Computed values

Formula & Space group & Case & Theory & Largest spin moment on one atom [μB] & Energy relative to the parallel start [meV per Mn atom] \\
\hline
KNaMnCl6 & C2 & magnetic ordering: 120° spiral & PBE0 & 3.068 & 1.223 \\